Computed values

DFT-PBEsol gives Sr3SiO5 (P-43m) (remark: doubtful) a harmonic average of the effective mass of holes over crystal directions of 1.288 m0. hybrid DFT (HSE06) predicts that ordered CdS0.5Se0.25Te0.25 (I-4, tetragonal) has a calculated band gap of 1.64 eV. PBEsol+U gives BeCdZn2O4 (R3m, rhombohedral) an average electron effective mass of 0.24 m0. DFT-PBEsol predicts that SnGe2Si6C (Cm, monoclinic) (remark: doubtful: the gap is so narrow that the bands may be inverted) has a harmonic average of the effective mass of holes over crystal directions of 0.190 m0. rev-vdW-DF2 gives RbAuClF2 (C2/m, monoclinic) (remark: doubtful) a harmonic average of the effective mass of holes over crystal directions of 2.470 m0. DFT (r2SCAN) gives LaTiPd2Zn (I-4m2, tetragonal) a volume per atom of 19.8 Å³ per atom. DFT (LDA) gives AgCuMgSnTe4 (I-4, tetragonal) (-1% axial strain in the [001] direction) a volume per atom of 30.5 Å³ per atom. DFT-PBEsol gives NaCu3S2 (P-3m1) (remark: doubtful: two programs disagree under PBEsol) a wavenumber of the lowest-lying optical phonon at the Brillouin zone centre (negative if imaginary) of 54.61 1/cm. hybrid DFT (HSE06) gives BeGaB (F-43m, cubic) a bulk modulus of 149 GPa. DFT (r2SCAN) predicts that rock-salt TiC (Fm-3m) (+1.5% uniaxial strain along [001]) has a ρ_0 × λ (∥ c) of 23.23 10⁻¹⁶ Ω m², a strain-induced change in total energy of 3.051 meV/atom and a uniaxial tensile stress (negative in compression) of 6.441 GPa. DFT (r2SCAN) gives FrRbAg2Te2 (P-3m1, trigonal) a calculated band gap of 0.83 eV. DFT-PBEsol gives LaCu2InO4 (P-3m1, trigonal) (remark: without LO-TO splitting) a top zone-centre optical mode of 703 1/cm.